DFT results

Crystal  Case  Theory  Remark  E$_{TS}$ − E(gas-phase reactant) [eV]
H$_{2}$O* → OH* + H* on a RuSi(110) slab (CsCl type, Ru/Si-terminated) with a preadsorbed O coverage of 13.4 nm⁻²  simulation cell of 0.97 nm² in the surface plane  rev-vdW-DF2  this method missed its lab check on clean surfaces' barriers; the layer has a lower arrangement that the search missed; the surface itself rearranges; the layer rearranges into a higher form than its reference, and a lower one may exist; may include a further rebuilding of the surface; any barrier to entering the layer is left out  0.17